{"compound": "Sc3SiN", "space_group": "Pm-3m", "method": "r2SCAN meta-GGA", "n(Sc 3d) per atom summed over filled states": 1.8, "normalized first moment of the occupied Sc 3d projected density of states about E_F [eV]": -2.69, "n(Si 3p) per atom summed over filled states": 3.4, "normalized first moment of the occupied Si 3p projected density of states about E_F [eV]": -3.04, "n(N 2p) per atom summed over filled states": 4.2, "normalized first moment of the occupied N 2p projected density of states about E_F [eV]": -4.90}
{"compound": "cubic perovskite VRbF3", "method": "r2SCAN+U", "n(Rb 4p) per atom summed over filled states": 6.0, "mean energy of the filled rubidium 4p states measured from the valence band edge [eV]": -11.25, "n(V 3d) per atom summed over filled states": 3.4, "mean energy of the filled vanadium 3d states measured from the valence band edge [eV]": -0.78, "n(F 2p) per atom summed over filled states": 5.7, "mean energy of the filled fluorine 2p states measured from the valence band edge [eV]": -5.92}